First-principles data

amorphous InGaZnO4 (cooled at 3 K/ps), O atom (bonded to 2 In and 2 Ga; 3.37 Å from the defect) at interstitial H (charge +1; as a hydroxyl; nearest metals Ga at 2.5 Å, Zn at 2.7 Å, Zn at 2.7 Å, In at 2.8 Å and Zn at 2.8 Å) / r2SCAN meta-GGA (remark: not checked against measurements; a learned potential made the glass; without the cell's charged background, about 0.2 eV higher per unit of positive charge; with the core hole its sign may differ) / initial-state contribution to the O 1s binding energy shift from the average over O atoms in the defect-free film: 0.13 eV / initial-state O 1s core-level binding energy shift relative to the same atom in the defect-free structure: 0.17 eV